Calculations on rhombohedral In4Ga3N6As (space group R3m) with PBE yield a formation enthalpy of -0.1 eV per atom.
With SCAN, we obtain for monoclinic LiAgGa2 (space group P2/m) a near-Fermi-level density of states (DOS, window half-width ≈ 0.4 eV) of 0.260 states/eV per atom.
Calculations on trigonal WMoS3Se (space group P3m1) (-4.5% [0001] uniaxial strain, lateral dimensions fixed) with PBE+D3(BJ) yield a minimum optical phonon frequency ω_min at the Γ point (imaginary modes negative) of 44.87 cm^-1.
Calculations on monoclinic Mo3FeN4 (space group P2/m) (+1.5% uniaxial strain parallel to [010]) with RPBE yield a net magnetization of 0.4 μB per atom.
With Stillinger-Weber (force field), we obtain for trigonal Zn2SSe (space group P3m1) (biaxially strained by +3% in the (0001) plane, cell otherwise fixed) a strain-induced change in total energy of 20.53 meV per atom and a mean biaxial stress (tension positive) of 4.914 GPa.
With MACE-MPA-0 (machine-learned potential), we obtain for an isolated sheet of BiInSe3 (remark: without LO-TO splitting) a maximum zone-center phonon frequency (no LO-TO splitting) of 217 cm^-1.
With PBEsol, we obtain for orthorhombic GaAlPSb (space group I212121) (+5.4% [100]/[001] shear strain) (remark: doubtful: the gap is so narrow that the bands may be inverted) an effective mass of electrons of 0.08 m_e.
Calculations on trigonal YGaAlN3 (space group P3m1) (same cell size and shape as ScGaAlN3) with LDA yield a computed bandgap of 2.0 eV.
With vdW-DF-cx, we obtain for RbSr3AsSe2 (space group P4/mmm) (-3% biaxial strain in the (001) plane) a near-Fermi-level density of states (DOS, window half-width ≈ 0.2 eV) of 0.192 states/eV per atom, a strain-induced change in total energy of 18.48 meV per atom and a mean biaxial stress (tension positive) of -2.995 GPa.
With PBEsol, we obtain for tetragonal HfTeF2 (space group P4/mmm) a K0 of 89 GPa.
Calculations on monoclinic Ge5SnN8 (space group Pm) with revPBE (remark: doubtful) yield a hole conductivity effective mass (directional harmonic mean) of 6.362 m_e.
With LDA, we obtain for an isolated sheet of Co2AsI a computed bandgap of 0.0 eV.
Calculations on Bi2WO6 (space group Cmce) (+1% uniaxial strain along [001]) with PBE (remark: doubtful) yield a hole conductivity effective mass (directional harmonic mean) of 1.605 m_e.
Calculations on trigonal Mg3ZnSe4 (space group P3m1) with MACE-MPA-0+D3(BJ) (machine-learned potential) (remark: without LO-TO splitting) yield a maximum zone-center phonon frequency (no LO-TO splitting) of 332 cm^-1.
Calculations on trigonal CuAlO2 (space group P3m1) with PBE yield a minimum optical phonon frequency ω_min at the Γ point (imaginary modes negative) of 47.60 cm^-1.
Calculations on SnSi4Ge5 (space group I-4) (+0.8% uniaxial strain along [001]) with r2SCAN yield a lattice parameter a of 8.910 Å, a unit-cell parameter c of 5.701 Å, a density ρ of 4.360 g/cc, an average nearest-neighbor distance of 2.426 Å, a shortest bond length from Si to its first coordination sphere of 2.401 Å and a longest Si bond length in the first coordination shell of 2.425 Å.
With PBE, we obtain for hexagonal TiNbN2 (space group P-6m2) (same cell size and shape as HfNbN2) an average nearest-neighbor distance of 2.242 Å and a Ti-site bond length averaged over the 6 nearest neighbours of 2.241 Å.
Calculations on trigonal TaW2MoSe8 (space group P3m1) with PBE yield a computed bandgap of 0.0 eV.
Calculations on rhombohedral Hf3Zr2C4N (space group R3m) with LAK (remark: doubtful: it includes the strain energy of another functional's geometry) yield a formation enthalpy of -1.2 eV per atom.
Calculations on cubic perovskite BiAlO3 (P = 2 GPa) with PBEsol+D3 yield a computed min. direct gap of 1.774 eV.
With MACE-MPA-0 (machine-learned potential), we obtain for Li3Pb (space group Fm-3m) (on the lattice of Li3Ga) a K0 of 36 GPa.
With revPBE+D3(BJ), we obtain for trigonal Al4Se3S (space group P3m1) (biaxially strained by +3% in the (0001) plane, cell otherwise fixed) a hole conductivity effective mass (directional harmonic mean) of 0.432 m_e, a strain-induced change in total energy of 14.77 meV per atom and a mean biaxial stress (tension positive) of 3.435 GPa.
Calculations on rhombohedral AgAlO2 (space group R3m) (P = 4.5 GPa) with PBE yield a lattice parameter a of 2.869 Å, a unit-cell parameter c of 18.22 Å, a density ρ of 6.398 g/cc, an average nearest-neighbor distance of 1.980 Å, a shortest bond length from Al to its first coordination sphere of 1.906 Å and a longest Al bond length in the first coordination shell of 1.943 Å.
Calculations on tetragonal Sr2TiSnO6 (space group I4/m) with r2SCAN (remark: doubtful: it includes the strain energy of another functional's geometry) yield a formation enthalpy of -2.9 eV per atom.